DFT results

compound  system  theory  work function φ [eV]  measured
WC-type NbN  (11$\bar{2}$0) surface, 4.4 Å film  PBEsol  3.88  NbN (phase not stated): work function = 3.92 eV